{"formula": "CdAl4Sb4Te", "sg": "R3m", "xc": "r²SCAN", "remark": "doubtful", "effective mass of electrons [m_e]": 0.18}
{"formula": "orthorhombic ZnAlGaO4", "sg": "No. 74", "xc": "GGA-PBEsol", "volume per atom [A^3/atom]": 9.9}